Computed values

amorphous organosilicate dielectric (SiCOH) containing one -CH3 group per silicon atom (simulated as Si$_{22}$C$_{22}$O$_{33}$H$_{66}$), reaction Si-CH3 + HCl → Si-Cl + CH4 of one molecule with one Si-CH3 bond, at one 1.84 Å bond picked for a low transition state, with the attacked Si bonded to 3 O and 1 C, and the leaving C to 3 H and 1 Si at angles of 111°, 111° and 112° to the bond
functional: r²SCAN+rVV10
remark: this method missed its lab check on reaction energies; the glass is a bond-switching model
final-state energy relative to the free reactant molecule and pristine glass (by-product in the gas phase, negative if exoergic): -1.04 eV

single Ag_Si defect 4.5 Å beneath the Si-terminated IrSi(011) surface, axes b < a < c
functional: rev-vdW-DF2
remark: a whole plane shifted sideways, so it may depend on the slab's size
vertical position of Ag above the clean surface's outermost atoms: -4.45 Å
Ag offset from the lattice site: 0.44 Å
distance between Ag and the closest Ir atom: 2.62 Å
distance between Ag and the closest Si atom: 2.81 Å
Bader net atomic charge Q(Ag): 0.04 e
maximum relaxation distance of any host atom: 0.64 Å

a-In–Ga–Zn–O with cation ratio In:Ga:Zn = 1:2:1, O atom (neighbours Ga at 1.92 Å (which has 5 O), In at 2.15 Å (4 O), In at 2.21 Å (5 O), In at 2.38 Å (6 O); 3.55 Å from the defect) at an O vacancy holding one H (charge 0; as H on metal; the missing O was bonded to 1 In and 2 Zn; nearest metals Zn at 1.8 Å, Zn at 1.8 Å, In at 2.6 Å, Ga at 3.3 Å and Ga at 3.7 Å)
functional: HSE06 on r²SCAN geometries
remark: not checked against measurements; a learned potential made the glass; this form is never the stable one in HSE06
oxygen-17 isotropic hyperfine coupling (HFC): -67.0 MHz
¹⁷O hyperfine tensor eigenvalue closest to zero: -50.0 MHz
¹⁷O hyperfine tensor eigenvalue of second-largest magnitude: -50.0 MHz
principal value of A(¹⁷O) with the largest magnitude: -101 MHz

the aqueous cleavage of the Si-O bond of Si(OH)3-OSiH3 (a cluster model of SiO2) by HF, no further explicit waters, etchant at 1 mol/L, associative path
functional: ωB97M-V/SMD//B3LYP-D4
remark: this method missed its lab check
electronic energy of the reactant complex relative to the isolated reactants: -27.8 kJ mol⁻¹
electronic energy of TS1 (Si–F bond formation and H transfer) relative to the separated reactants: 51.0 kJ mol⁻¹
E$_{elec}$ rel. to isolated reactants (INT, adduct): -45.1 kJ mol⁻¹
E$_{elec}$(TS2, Si–O breaking and H transfer) − E$_{elec}$(separated reactants): 51.9 kJ mol⁻¹
E$_{el}$(product complex) − E$_{el}$(separated reactants): -43.9 kJ mol⁻¹

Al3Ti [I4/mmm], Al vacancy, the 2b Al site, D022 structure
functional: LAK + defect scattering theory
remark: not checked against measurements
average residual resistivity per at.% over crystal directions, dilute limit: 14.7 μΩ cm per at.%

gas-phase ion-pair formation e⁻ + FeCpH(CO)2 → FeH(CO)2⁺ + Cp⁻ + e⁻
functional: ωB97M-V//ωB97X-D3(BJ)
remark: not checked against measurements; a ground state's spin is unsure; a structure keeps a stray imaginary mode
thermodynamic threshold energy at 0 K: 9.49 eV

Cl-covered Ir(111) at a coverage of 1.3 Cl atoms/nm², starting from the clean surface, reaction Cl(g) → Cl(surface), 0.76 nm² cell
functional: rev-vdW-DF2//r²SCAN+rVV10
remark: r2SCAN+rVV10 missed its lab check
average reaction energy from zero to this coverage: -3.20 eV

the aqueous cleavage of the Ge-O bond of Ge(OH)3-OSiH3 (a cluster model of SiGe's oxide) by water, 3 further explicit waters, in pure water, associative path
functional: ωB97M-V/SMD//B3LYP-D4
remark: this method missed its lab check; in ωB97M-V/SMD it lies below a neighboring minimum, so is no barrier from that side
relative Gibbs energy of TS2 (2 H transfers, 25 °C, separated reactants = 0): 48.6 kJ mol⁻¹
Gibbs free energy change at 25 °C from the isolated reactants to the third transition state (transfer of hydrogen): 46.4 kJ mol⁻¹
ΔG(TS4) vs. separated reactants (Ge–O cleavage, 25 °C): 41.5 kJ mol⁻¹

isolated slab with 8 metal-atom layers built from bulk ferroelectric Pca21 HfO$_{2}$ in the (011) orientation, polar axis c, with 4 H2O taken up on each face per 37 Å² cell
functional: one-shot HSE06 on r²SCAN+rVV10 orbitals and geometries
remark: not checked against measurements; some molecules are loosely bound and turn easily; sensitive to the arrangement of H; the k-mesh can miss a band edge
electron affinity χ of the positively poled surface, referenced to the bulk conduction band minimum: 0.06 eV
depth of the bulk conduction band minimum below the vacuum level of the negative polar face: 1.38 eV

wurtzite cadmium selenide [P6$_{3}$mc], hydrogen in an interstitial position, with the pure elements as reservoirs
functional: rev-vdW-DF2 with HSE06 band edges
remark: not checked against measurements
defect formation energy with E$_{F}$ halfway between the VBM and CBM: 0.70 eV
lowest-formation-energy charge state at midgap: 1 e

the reaction Ir(acac)2* → Ir(CH3C(O)CHC(CH2)O)(acac)* + H* on Al/Ir-terminated IrAl(110), acac: acetylacetonate
functional: optB88-vdW//rev-vdW-DF2
remark: the same calculation in rev-vdW-DF2 missed its lab check
barrier height from the adsorbed reactant to the transition state: 0.44 eV

hydroxylated bixbyite Y$_{2}$O$_{3}$(111) (3.1 bridging OH/nm²) after adsorption of 1.0 HF/nm², reaction HF(g) → HF(surface, split or whole), 1.94 nm² cell
functional: rev-vdW-DF2//r²SCAN+rVV10
remark: not checked against measurements
average reaction energy from zero to this coverage: -2.15 eV
avg. reaction energy, initial coverage 0.5 nm⁻², final coverage as stated: -2.09 eV

a-InGaZnO$_{4}$ model prepared by cooling at 3 K/ps, O atom (bonded to 1 Ga and 3 Zn; 2.79 Å from the defect) at an O vacancy holding one H (charge +1; as H on metal; the missing O was bonded to 2 Ga and 1 Zn; nearest metals Ga at 1.8 Å, Ga at 2.0 Å, Zn at 2.7 Å, Zn at 2.9 Å and Zn at 3.2 Å)
functional: HSE06 on r²SCAN geometries
remark: such values missed their lab check; a learned potential made the glass
¹⁷O C_Q: 2.64 MHz

isolated slab with 6 metal-atom layers built from bulk ferroelectric Pca21 Hf$_{0.5}$Zr$_{0.5}$O$_{2}$ in the (010) orientation, polar axis c, Hf and Zr in alternate planes, with 1 × (O replaced by 2 F) on each face per 27 Å² cell
functional: r²SCAN+rVV10
remark: not checked against measurements
effective CN in cation plane 1, numbered from the surface inward and averaged over both faces: 5.8
effective CN in cation plane 2, numbered from the surface inward and averaged over both faces: 6.8
effective CN in cation plane 3, numbered from the surface inward and averaged over both faces: 6.8

gaseous ZrOI2, name: diiodooxozirconium
functional: ωB97M-V//ωB97X-D3(BJ)
proportion of I 5p character in the vertically ionised molecular orbital: 93 %
proportion of O 2p character in the vertically ionised molecular orbital: 5 %
√⟨r²⟩ of the orbital emptied upon vertical ionization: 2.0 Å

wurtzite GaN with Zn on 16.7% of the cation sites and Hf on 16.7% of the cation sites, (0001) film at +2% biaxial strain, one quasi-random Ga32Zn8Hf8N48 cell
functional: LDA
remark: not checked against measurements
electromechanical coupling coefficient k_t²: 15.0 %

beta-Si3N4 [P63/m], N on Si's site, net spin 0 μB at charge -3 and 1 μB at charge -4, in a metastable form at charge -3
functional: HISS
remark: a lower electronic state was found; one charge is never the lowest (negative U); the same atoms are lower as another defect; an unsure charge correction; such values missed their lab check
energy released on relaxing charge state -3 from the equilibrium geometry of charge state -4 to its own: 1.64 eV

single Pt adatom at a B-type step on Pt(111)
functional: transition-state theory on r²SCAN+rVV10 with PBEsol's prefactor
remark: this method missed its lab check on barriers; the slab's magnetism may be an artefact
edge-diffusion jump rate per path along the base of the step at 25 °C: 0.33 s⁻¹
edge-diffusion jump rate per path along the base of the step at 100 °C: 120 s⁻¹
edge-diffusion jump rate per path along the base of the step at 250 °C: 98000 s⁻¹
edge-diffusion jump rate per path along the base of the step at 400 °C: 4.1e+06 s⁻¹

loss of one H atom from adsorbed (CH$_{3}$)$_{3}$CNH$_{2}$ to the Mo(110) surface, leaving CH$_{3}$C(CH$_{2}$)(CH$_{3}$)NH$_{2}$* and H*
functional: rev-vdW-DF2
remark: not checked against measurements
Δ$_{r}$E for separately adsorbed species: -0.56 eV

dinickel silicide (Ni$_{2}$Si) [Pnma], 0.2 at.% excess Si
functional: r²SCAN + dilute-defect thermodynamics
remark: this method missed its lab check on diffusion in compounds; a lower path may exist
effective activation energy for divacancy-mediated diffusion along the b axis at 300 °C (formation + migration): 3.67 eV

amorphous In-Ga-Zn oxide (In:Ga:Zn = 3:1:1), O atom (bonded to 3 In and 1 Zn; 3.58 Å from the defect) at interstitial H (charge -1; as a hydroxyl; nearest metals Zn at 2.5 Å, Ga at 2.5 Å, Zn at 2.5 Å, In at 2.6 Å and In at 2.8 Å)
functional: HSE06 on r²SCAN geometries
remark: such values missed their lab check; a learned potential made the glass; it may ionize in a larger cell; metals trap two of the electrons, and in HSE06 such forms are almost never as stable as charge +1; includes a lasting rearrangement of the glass; the sign means little, as η is near 1
¹⁷O C_Q: 2.69 MHz

fourth transition state in the aqueous cleavage of the Si-Ge bond of Si(GeH3)F2-GeH3 (a cluster model of SiGe) by F⁻, 3 further explicit waters, etchant at 1 mol/L, associative path; at this point: 2 H transfers
functional: ωB97M-V/SMD//B3LYP-D4
intrinsic atomic orbital (IAO) charge on the Si center: 1.70 e
charge of the departing Ge atom in the intrinsic atomic orbital basis: -0.34 e

indium nitride (InN) [P6$_{3}$mc], Ca substituting for In at an IDB*-type inversion domain boundary on (10$\bar{1}$0), charge -1
functional: HSE06 on r²SCAN geometries
remark: not checked against measurements
E$_{seg}$ at the site nearest the fault plane, negative for binding: -0.086 eV

P4mm BaTiO$_{3}$(001) slab between two RuO$_{2}$-terminated SrRuO$_{3}$(001) electrodes held at the same potential, 17 cation planes thick, ending in BaO, cubic perovskite SrRuO3 strained to fit the film, abrupt single-domain model, with La in place of all the outermost cations at its top interface, polarized away from the top interface, reached by spontaneous reversal from the opposite polarity
functional: HSE06 band edges on the r²SCAN+rVV10 line-up
remark: this method missed its lab check; sensitive to spin; a band edge is near the Fermi level in r2SCAN+rVV10, so carriers may spill into the film
φ$_{Bn}$ at the interface where P points from the electrode into the film: 0.76 eV
Φ$_{n}$ (P pointing toward the interface): 0.53 eV
hole barrier height for polarization directed away from the interface: 2.57 eV
hole Schottky barrier height with polarization pointing toward the interface: 2.80 eV